BeNb4B3 [Pmm2] was studied in r²SCAN, where its calculated band gap equals 0.00 eV.
Be2W [P6/mmm] was studied in PBE, where its calculated band gap equals 0.00 eV.